Crystal & Case & Method & Remark & Calculated harmonic O-H stretch frequency [1/cm] & Interatomic distance of the O–H bond [Å] & H Bader charge [e] \\
\hline
H_i defect in amorphous In-Ga oxide, cation ratio In:Ga = 2:1 & charge -1, as a hydroxyl whose O is bonded to In at 2.08 Å, In at 2.18 Å, with the next O 1.63 Å from H & r2SCAN meta-GGA & a learned potential made the glass; this method's wavenumbers just missed their lab check & 3063 & 0.995 & 0.60 \\
H_i defect in amorphous In-Zn oxide, cation ratio In:Zn = 1:2 & charge +1, as a hydroxyl whose O is bonded to Zn at 1.99 Å, Zn at 2.01 Å, In at 2.21 Å, with the next O 1.42 Å from H & r2SCAN meta-GGA & a learned potential made the glass; this method's wavenumbers just missed their lab check & 2497 & 1.026 & 0.62 \\
interstitial H in amorphous InGaZnO4 of low density (5.53 g/cm³) & charge +1, as a hydroxyl whose O is bonded to Ga at 1.95 Å, Ga at 2.17 Å, Zn at 2.20 Å, with the next O 2.13 Å from H & r2SCAN meta-GGA & a learned potential made the glass; this method's wavenumbers just missed their lab check & 3565 & 0.976 & 0.59 \\
H_i defect in amorphous Ga-Zn oxide, cation ratio Ga:Zn = 5:1 & charge -1, as a hydroxyl whose O is bonded to Ga at 1.88 Å, Ga at 2.09 Å, with the next O 2.52 Å from H & r2SCAN meta-GGA & a learned potential made the glass; this method's wavenumbers just missed their lab check & 3157 & 0.990 & 0.53 \\